Relaxed structures from a DFT study of these cases, among others:
- the reaction HCl(g) → HCl(surface, split or whole) on Si(111), with one H on each top Si atom, after adsorbing 0.9 HCl per nm²
- the removal of one surface atom as SiCl(g) on Si(111), with one H on each top Si atom, after adsorbing 0.9 HCl per nm²
- the removal of one surface atom as SiH(g) on Si(111), with one H on each top Si atom
- the reaction HCl(g) → HCl(surface, split or whole) on Si(111), with one H on each top Si atom, after adsorbing 1.7 HCl per nm²
- the removal of one surface atom as SiHCl2(g) on Si(111), with one H on each top Si atom, after adsorbing 1.7 HCl per nm²
- the removal of one surface atom as SiCl2(g) on Si(111), with one H on each top Si atom, after adsorbing 1.7 HCl per nm²
- the reaction HCl(g) → HCl(surface, split or whole) on Si(111), with one H on each top Si atom, after adsorbing 2.6 HCl per nm²
- the removal of one surface atom as SiCl3(g) on Si(111), with one H on each top Si atom, after adsorbing 2.6 HCl per nm²

They can include metastable forms and reference structures, such as a clean host or a free molecule. Learned potentials proposed many of the starting structures, and made any amorphous part.

The surface at one coverage (ClH19Si54), relaxed in r2SCAN+rVV10 with the first 27 atoms held:
74
Lattice="11.531 0 0 -5.7655 9.9861 0 0 0 30" pbc="T T F"
H 1.922 1.11 2
H 5.765 1.11 2
H 9.609 1.11 2
H 0 4.438 2
H 3.844 4.438 2
H 7.687 4.438 2
H -1.922 7.767 2
H 1.922 7.767 2
H 5.766 7.767 2
Si 1.922 1.11 3.496
Si 5.765 1.11 3.496
Si 9.609 1.11 3.496
Si 0 4.438 3.496
Si 3.844 4.438 3.496
Si 7.687 4.438 3.496
Si -1.922 7.767 3.496
Si 1.922 7.767 3.496
Si 5.766 7.767 3.496
Si 0 0 4.28
Si 3.844 0 4.28
Si 7.687 0 4.28
Si -1.922 3.329 4.28
Si 1.922 3.329 4.28
Si 5.766 3.329 4.28
Si -3.844 6.657 4.28
Si 0 6.657 4.28
Si 3.844 6.657 4.28
Si 0.004 0.002 6.638
Si 3.843 0.002 6.631
Si 7.682 0.002 6.638
Si 1.925 3.331 6.63
Si 5.761 3.331 6.629
Si 9.609 3.315 6.617
Si 0.014 6.667 6.619
Si 3.843 6.654 6.638
Si 7.673 6.667 6.619
Si -1.922 5.55 7.321
Si 0.001 2.228 7.416
Si 3.843 2.22 7.425
Si 7.686 2.228 7.416
Si 1.914 5.546 7.426
Si 5.772 5.546 7.426
Si -3.837 8.873 7.426
Si -0.008 8.873 7.426
Si 3.843 8.879 7.414
H -1.923 5.548 8.819
Si -0.004 2.246 9.767
Si 3.843 2.22 9.777
Si 7.69 2.246 9.767
Si 1.896 5.551 9.778
Si 5.789 5.551 9.778
Si -3.834 8.855 9.778
Si -0.012 8.855 9.778
Si 3.843 8.869 9.766
Si 1.913 1.103 10.521
Si 5.773 1.103 10.521
Si 9.608 1.113 10.489
Si 3.843 4.451 10.519
Si 1.921 7.769 10.54
Si 5.765 7.769 10.54
Si 0.101 4.381 10.769
Si 7.585 4.381 10.768
Si -1.923 7.882 10.764
Si -1.923 5.546 11.23
H 1.903 1.104 12.015
H 5.783 1.104 12.015
H 3.843 4.461 12.013
H 1.923 7.767 12.034
H 5.762 7.767 12.034
H 0.627 4.079 12.138
H 7.059 4.079 12.137
H -1.922 8.485 12.136
Cl 9.608 1.14 12.578
H -1.922 5.546 12.727

The surface at one coverage (Cl2H20Si54), relaxed in r2SCAN+rVV10 with the first 27 atoms held:
76
Lattice="11.531 0 0 -5.7655 9.9861 0 0 0 30" pbc="T T F"
H 1.922 1.11 2
H 5.765 1.11 2
H 9.609 1.11 2
H 0 4.438 2
H 3.844 4.438 2
H 7.687 4.438 2
H -1.922 7.767 2
H 1.922 7.767 2
H 5.766 7.767 2
Si 1.922 1.11 3.496
Si 5.765 1.11 3.496
Si 9.609 1.11 3.496
Si 0 4.438 3.496
Si 3.844 4.438 3.496
Si 7.687 4.438 3.496
Si -1.922 7.767 3.496
Si 1.922 7.767 3.496
Si 5.766 7.767 3.496
Si 0 0 4.28
Si 3.844 0 4.28
Si 7.687 0 4.28
Si -1.922 3.329 4.28
Si 1.922 3.329 4.28
Si 5.766 3.329 4.28
Si -3.844 6.657 4.28
Si 0 6.657 4.28
Si 3.844 6.657 4.28
Si 7.673 0.007 6.645
Si -1.919 3.326 6.623
Si 1.936 3.323 6.625
Si 5.769 3.332 6.631
Si 0.004 6.661 6.623
Si 3.847 6.658 6.631
Si 7.671 6.668 6.612
Si -5.763 9.982 6.631
Si -1.921 9.98 6.633
Si -1.939 5.559 7.349
Si 0.008 2.221 7.395
Si 3.855 2.214 7.422
Si 7.696 2.238 7.43
Si 1.922 5.542 7.397
Si 5.771 5.547 7.426
Si -3.84 8.871 7.427
Si -0.012 8.862 7.443
Si 3.835 8.883 7.406
H -1.996 5.592 8.841
Si 0.038 2.195 9.735
Si 1.953 5.547 9.738
Si 3.874 2.194 9.776
Si 7.726 2.278 9.787
Si 5.783 5.566 9.78
Si -0.019 8.817 9.803
Si -3.855 8.865 9.778
Si 3.824 8.881 9.752
Si 1.934 1.09 10.518
Si 5.814 1.088 10.527
Si 9.632 1.12 10.494
Si 3.863 4.437 10.477
H -1.046 5.048 10.48
Si 1.927 7.749 10.547
Si 5.734 7.789 10.542
Si 0.223 4.31 10.678
Si 7.475 4.37 10.882
Si -1.973 8 10.879
Si -2.654 5.978 11.901
H 1.902 1.1 12.011
H 5.81 1.094 12.02
H 1.946 7.731 12.04
H 5.697 7.81 12.032
H 6.761 3.915 12.119
H 0.468 4.165 12.137
H -1.946 8.852 12.115
Cl 9.649 1.129 12.578
Cl 3.784 4.482 12.561
H -1.653 5.403 12.835
H -3.719 6.588 12.763

The surface at one coverage (Cl2H20Si54), relaxed in r2SCAN+rVV10 with the first 27 atoms held:
76
Lattice="11.531 0 0 -5.7655 9.9861 0 0 0 30" pbc="T T F"
H 1.922 1.11 2
H 5.765 1.11 2
H 9.609 1.11 2
H 0 4.438 2
H 3.844 4.438 2
H 7.687 4.438 2
H -1.922 7.767 2
H 1.922 7.767 2
H 5.766 7.767 2
Si 1.922 1.11 3.496
Si 5.765 1.11 3.496
Si 9.609 1.11 3.496
Si 0 4.438 3.496
Si 3.844 4.438 3.496
Si 7.687 4.438 3.496
Si -1.922 7.767 3.496
Si 1.922 7.767 3.496
Si 5.766 7.767 3.496
Si 0 0 4.28
Si 3.844 0 4.28
Si 7.687 0 4.28
Si -1.922 3.329 4.28
Si 1.922 3.329 4.28
Si 5.766 3.329 4.28
Si -3.844 6.657 4.28
Si 0 6.657 4.28
Si 3.844 6.657 4.28
Si 0.002 -0.001 6.634
Si -1.917 3.33 6.629
Si 1.922 3.327 6.632
Si 5.76 3.33 6.628
Si -3.844 6.662 6.638
Si -0.002 6.657 6.626
Si 3.845 6.657 6.626
Si -1.924 9.985 6.634
Si 1.922 9.981 6.622
Si 0 2.218 7.423
Si 3.843 2.218 7.423
Si 7.687 2.219 7.383
Si -1.922 5.547 7.418
Si 1.922 5.548 7.411
Si 5.766 5.548 7.417
Si -3.844 8.88 7.438
Si 0 8.876 7.416
Si 3.844 8.876 7.416
Si 7.687 2.102 9.71
Si -0.01 2.222 9.78
Si 3.854 2.222 9.779
Si -1.809 5.615 9.762
Si 1.923 5.55 9.76
Si 5.654 5.615 9.761
Si -3.844 8.867 9.802
Si 0.004 8.88 9.767
Si 3.839 8.881 9.767
H 7.686 3.447 10.307
H 8.562 4.949 10.376
H 6.816 4.952 10.372
Si 1.922 1.113 10.538
Si 5.771 1.089 10.526
Si 9.604 1.09 10.527
Si 0.037 4.442 10.541
Si 3.808 4.442 10.541
Si 1.922 7.767 10.533
Si -1.894 7.795 10.553
Si 5.737 7.795 10.553
H 5.854 1.115 12.014
H 9.521 1.116 12.014
H 0.036 4.458 12.036
H 3.809 4.457 12.036
H -1.877 7.755 12.044
H 1.922 7.76 12.028
H 5.72 7.753 12.044
Si 1.921 1.301 12.872
H 1.915 2.71 13.324
Cl 0.265 0.407 13.702
Cl 3.581 0.419 13.705

The surface at one coverage (Cl3H21Si54), relaxed in r2SCAN+rVV10 with the first 27 atoms held:
78
Lattice="11.531 0 0 -5.7655 9.9861 0 0 0 30" pbc="T T F"
H 1.922 1.11 2
H 5.765 1.11 2
H 9.609 1.11 2
H 0 4.438 2
H 3.844 4.438 2
H 7.687 4.438 2
H -1.922 7.767 2
H 1.922 7.767 2
H 5.766 7.767 2
Si 1.922 1.11 3.496
Si 5.765 1.11 3.496
Si 9.609 1.11 3.496
Si 0 4.438 3.496
Si 3.844 4.438 3.496
Si 7.687 4.438 3.496
Si -1.922 7.767 3.496
Si 1.922 7.767 3.496
Si 5.766 7.767 3.496
Si 0 0 4.28
Si 3.844 0 4.28
Si 7.687 0 4.28
Si -1.922 3.329 4.28
Si 1.922 3.329 4.28
Si 5.766 3.329 4.28
Si -3.844 6.657 4.28
Si 0 6.657 4.28
Si 3.844 6.657 4.28
Si 3.846 0.003 6.631
Si 7.689 0.007 6.628
Si 1.922 3.321 6.629
Si 5.759 3.335 6.632
Si 9.6 3.337 6.627
Si 3.838 6.645 6.625
Si -3.835 6.663 6.649
Si -0.005 6.655 6.628
Si 5.767 9.969 6.623
Si -0.012 2.208 7.368
Si 3.843 2.219 7.427
Si 7.683 2.232 7.416
Si -1.913 5.54 7.448
Si 1.909 5.537 7.406
Si 5.768 5.555 7.426
Si -3.84 8.891 7.437
Si 0.007 8.877 7.401
Si 3.841 8.864 7.389
H -0.024 2.198 8.869
Si 1.917 5.538 9.747
Si 3.868 8.805 9.722
Si 0.025 8.879 9.742
Si 3.889 2.233 9.778
Si 7.656 2.308 9.766
Si -1.885 5.525 9.814
Si 5.75 5.589 9.784
Si -3.838 8.916 9.794
H 9.696 0.211 10.216
H 8.943 1.788 10.277
Si 5.806 1.102 10.528
Si 3.837 4.457 10.528
Si 7.659 4.501 10.544
Si -1.898 7.78 10.515
Si 1.937 7.755 10.507
Si 5.781 7.786 10.545
Si 2.162 1.047 10.821
Si 0.052 4.609 10.832
H -0.91 1.579 11.446
Si 0.34 2.364 11.552
H 5.783 1.055 12.018
H 3.759 4.484 12.017
H 1.941 7.744 12.001
H -1.85 7.819 12.005
H 5.713 7.807 12.035
H 2.791 0.664 12.127
H 0.071 5.348 12.136
Si 7.652 4.441 12.884
H 0.636 2.526 13.004
Cl 9.245 3.363 13.593
Cl 5.967 3.566 13.652
Cl 7.78 6.315 13.701

The surface at one coverage (Cl3H21Si54), relaxed in r2SCAN+rVV10 with the first 27 atoms held:
78
Lattice="11.531 0 0 -5.7655 9.9861 0 0 0 30" pbc="T T F"
H 1.922 1.11 2
H 5.765 1.11 2
H 9.609 1.11 2
H 0 4.438 2
H 3.844 4.438 2
H 7.687 4.438 2
H -1.922 7.767 2
H 1.922 7.767 2
H 5.766 7.767 2
Si 1.922 1.11 3.496
Si 5.765 1.11 3.496
Si 9.609 1.11 3.496
Si 0 4.438 3.496
Si 3.844 4.438 3.496
Si 7.687 4.438 3.496
Si -1.922 7.767 3.496
Si 1.922 7.767 3.496
Si 5.766 7.767 3.496
Si 0 0 4.28
Si 3.844 0 4.28
Si 7.687 0 4.28
Si -1.922 3.329 4.28
Si 1.922 3.329 4.28
Si 5.766 3.329 4.28
Si -3.844 6.657 4.28
Si 0 6.657 4.28
Si 3.844 6.657 4.28
Si 3.863 0.012 6.606
Si 11.528 0 6.63
Si -1.921 3.329 6.638
Si 1.916 3.33 6.631
Si 5.758 3.335 6.634
Si -0.002 6.652 6.631
Si 3.839 6.655 6.636
Si 7.686 6.655 6.63
Si 1.923 9.977 6.635
Si -3.818 8.891 7.349
Si 0.003 2.211 7.425
Si 3.833 2.216 7.414
Si 7.68 2.215 7.399
Si 1.917 5.545 7.43
Si -1.927 5.555 7.425
Si 5.763 5.557 7.433
Si -0.009 8.869 7.414
Si 3.85 8.87 7.433
H -3.739 8.936 8.838
Si 7.669 2.208 9.738
Si -0.016 2.203 9.775
Si 3.837 2.208 9.761
Si -1.942 5.54 9.775
Si 1.904 5.538 9.784
Si 5.754 5.516 9.793
Si -0.018 8.878 9.761
Si 3.807 8.881 9.793
H -4.683 8.398 10.401
Si 5.756 1.105 10.532
Si 9.581 1.119 10.54
Si -0.034 4.417 10.512
Si 3.835 4.413 10.52
Si 7.683 4.409 10.54
Si 1.891 7.773 10.519
Si 5.596 7.671 10.678
Si 1.916 1.45 10.852
Si -1.629 7.588 10.855
H 1.934 0 11.123
H -2.879 8.319 11.137
H 5.768 1.112 12.027
H 9.528 1.164 12.029
H 7.695 4.34 12.029
H -0.045 4.41 12.007
H 3.849 4.372 12.011
H 1.861 7.807 12.01
H 1.926 2.142 12.174
H -1.016 7.248 12.173
Si 5.625 7.69 13.015
Cl 7.323 6.763 13.697
Cl 5.702 9.626 13.689
Cl 4.024 6.786 13.909

The surface at one coverage (Cl4H22Si54), relaxed in r2SCAN+rVV10 with the first 27 atoms held:
80
Lattice="11.531 0 0 -5.7655 9.9861 0 0 0 30" pbc="T T F"
H 1.922 1.11 2
H 5.765 1.11 2
H 9.609 1.11 2
H 0 4.438 2
H 3.844 4.438 2
H 7.687 4.438 2
H -1.922 7.767 2
H 1.922 7.767 2
H 5.766 7.767 2
Si 1.922 1.11 3.496
Si 5.765 1.11 3.496
Si 9.609 1.11 3.496
Si 0 4.438 3.496
Si 3.844 4.438 3.496
Si 7.687 4.438 3.496
Si -1.922 7.767 3.496
Si 1.922 7.767 3.496
Si 5.766 7.767 3.496
Si 0 0 4.28
Si 3.844 0 4.28
Si 7.687 0 4.28
Si -1.922 3.329 4.28
Si 1.922 3.329 4.28
Si 5.766 3.329 4.28
Si -3.844 6.657 4.28
Si 0 6.657 4.28
Si 3.844 6.657 4.28
Si 3.854 0.008 6.642
Si 7.695 0.006 6.636
Si -1.919 3.338 6.62
Si 1.928 3.314 6.638
Si 5.754 3.331 6.634
Si -3.845 6.665 6.634
Si -0.006 6.671 6.625
Si 3.829 6.651 6.628
Si 5.765 9.965 6.613
Si -0.006 2.194 7.362
Si 7.689 2.239 7.393
Si 1.897 5.537 7.4
Si -1.919 5.552 7.407
Si 5.757 5.553 7.409
Si -3.838 8.891 7.419
Si 0.011 8.886 7.436
Si 3.849 8.867 7.415
Si 3.848 2.216 7.477
H -0.009 2.136 8.851
Si 7.709 2.336 9.728
Si 1.871 5.538 9.744
Si -1.929 5.588 9.749
Si 5.751 5.56 9.759
Si 3.897 8.806 9.76
Si -3.835 8.88 9.768
Si 0.039 8.886 9.797
Si 3.884 2.215 9.869
H 8.994 1.781 10.213
H 9.76 0.206 10.274
Si 3.807 4.477 10.515
Si 7.672 4.513 10.533
Si 1.958 7.749 10.534
Si -1.917 7.784 10.509
Si 5.876 1.133 10.561
H -0.16 3.169 10.564
Si 5.801 7.743 10.55
Si -0.056 4.634 10.756
Si 2.189 0.932 10.877
H 0.915 1.665 11.059
H 7.676 4.5 12.025
H -1.973 7.723 11.998
H 1.963 7.705 12.022
H 5.798 7.736 12.044
H 2.707 0.584 12.233
Cl 3.652 4.692 12.584
Si 6.352 0.978 12.861
Cl 8.37 0.604 13.022
Si -0.136 5.002 13.074
H 0.426 6.323 13.445
H -1.56 4.95 13.501
H 0.616 3.924 13.762
Cl -0.386 9.414 13.777
Cl 5.996 2.655 13.959

The surface at one coverage (Cl4H22Si54), relaxed in r2SCAN+rVV10 with the first 27 atoms held:
80
Lattice="11.531 0 0 -5.7655 9.9861 0 0 0 30" pbc="T T F"
H 1.922 1.11 2
H 5.765 1.11 2
H 9.609 1.11 2
H 0 4.438 2
H 3.844 4.438 2
H 7.687 4.438 2
H -1.922 7.767 2
H 1.922 7.767 2
H 5.766 7.767 2
Si 1.922 1.11 3.496
Si 5.765 1.11 3.496
Si 9.609 1.11 3.496
Si 0 4.438 3.496
Si 3.844 4.438 3.496
Si 7.687 4.438 3.496
Si -1.922 7.767 3.496
Si 1.922 7.767 3.496
Si 5.766 7.767 3.496
Si 0 0 4.28
Si 3.844 0 4.28
Si 7.687 0 4.28
Si -1.922 3.329 4.28
Si 1.922 3.329 4.28
Si 5.766 3.329 4.28
Si -3.844 6.657 4.28
Si 0 6.657 4.28
Si 3.844 6.657 4.28
Si 0 0.011 6.629
Si 3.841 0.001 6.634
Si 7.682 0.001 6.635
Si -1.921 3.33 6.641
Si 1.924 3.336 6.634
Si 5.752 3.317 6.634
Si 7.69 6.634 6.608
Si 0.003 6.659 6.627
Si 3.853 6.67 6.63
Si 0.007 2.227 7.432
Si 3.829 2.214 7.448
Si 7.681 2.222 7.426
Si 5.77 5.54 7.402
Si -1.919 5.556 7.421
Si 1.932 5.562 7.402
Si -3.849 8.847 7.352
Si -0.009 8.872 7.421
Si 3.85 8.893 7.417
H -3.85 8.762 8.838
Si 5.817 5.497 9.745
Si 1.951 5.592 9.743
Si 3.832 2.241 9.815
Si 7.66 2.206 9.785
Si -0.02 2.285 9.787
Si -1.913 5.559 9.775
Si 0.011 8.871 9.77
Si 3.837 8.983 9.763
H 5.976 6.876 10.265
H 5.1 8.414 10.295
H -3.982 9.84 10.417
Si 7.713 4.408 10.527
Si 0.027 4.495 10.51
Si 3.859 4.484 10.534
Si 1.965 7.805 10.526
Si 5.742 1.09 10.557
Si 9.592 1.178 10.557
Si 1.874 1.303 10.716
Si -1.669 7.624 10.833
H -2.948 8.348 11.001
H 5.76 1.029 12.046
H 0.053 4.52 11.998
H 3.835 4.534 12.021
H 1.939 7.789 12.02
H 9.579 1.148 12.051
H -1.137 7.319 12.193
Si 7.609 4.586 12.855
Si 1.86 1.25 13.057
Cl 7.262 6.55 13.354
H 3.02 0.456 13.536
H 0.609 0.603 13.524
Cl 6.091 3.48 13.671
Cl -2.188 4 13.772
Cl 1.972 3.111 13.941

The surface at one coverage (Cl6H24Si54), relaxed in r2SCAN+rVV10 with the first 27 atoms held:
84
Lattice="11.531 0 0 -5.7655 9.9861 0 0 0 30" pbc="T T F"
H 1.922 1.11 2
H 5.765 1.11 2
H 9.609 1.11 2
H 0 4.438 2
H 3.844 4.438 2
H 7.687 4.438 2
H -1.922 7.767 2
H 1.922 7.767 2
H 5.766 7.767 2
Si 1.922 1.11 3.496
Si 5.765 1.11 3.496
Si 9.609 1.11 3.496
Si 0 4.438 3.496
Si 3.844 4.438 3.496
Si 7.687 4.438 3.496
Si -1.922 7.767 3.496
Si 1.922 7.767 3.496
Si 5.766 7.767 3.496
Si 0 0 4.28
Si 3.844 0 4.28
Si 7.687 0 4.28
Si -1.922 3.329 4.28
Si 1.922 3.329 4.28
Si 5.766 3.329 4.28
Si -3.844 6.657 4.28
Si 0 6.657 4.28
Si 3.844 6.657 4.28
Si 3.828 0.013 6.604
Si 11.528 0.001 6.632
Si -1.921 3.34 6.644
Si 1.907 3.342 6.64
Si 5.766 3.332 6.623
Si 3.853 6.649 6.642
Si -3.836 6.653 6.634
Si 0 6.65 6.642
Si 1.923 9.971 6.612
Si -0.022 8.889 7.35
Si -0.01 2.216 7.436
Si 3.837 2.227 7.381
Si 7.685 2.198 7.36
Si 5.782 5.541 7.434
Si -3.838 8.878 7.397
Si 3.841 8.875 7.413
Si -1.92 5.558 7.463
Si 1.928 5.558 7.457
H 7.677 2.124 8.848
H -0.066 8.938 8.836
Si 3.903 2.193 9.715
Si -3.84 8.887 9.738
Si 0.014 2.23 9.795
Si 1.966 5.506 9.827
Si -1.882 5.588 9.832
Si 5.79 5.553 9.791
Si 3.888 8.868 9.758
H 5.119 1.435 10.136
Si 1.973 1.122 10.486
H 7.647 3.151 10.526
Si 5.789 7.777 10.496
H 0.9 8.455 10.47
Si 0.02 4.436 10.597
Si 3.905 4.38 10.551
Si 7.707 4.612 10.739
Si 2.137 7.676 10.716
Si -2.131 7.722 10.806
Si 9.905 0.919 10.858
H -0.914 8.553 10.932
H 8.609 1.6 11.084
H 3.902 4.329 12.04
H 5.792 7.83 11.987
H 0.016 4.392 12.088
H 10.468 0.57 12.192
H -2.647 7.477 12.184
Cl 2.04 1.119 12.571
Cl 5.938 1.712 12.989
Si 7.677 4.939 13.069
Si 2.194 7.765 13.053
H 6.704 5.985 13.471
H -2.509 5.288 13.598
H 2.368 9.144 13.557
Cl 0.354 7.109 13.709
Cl 3.656 6.619 13.926
Si 7.093 2.95 14.152
Cl 8.803 1.928 14.628
Cl 6.055 3.323 15.871
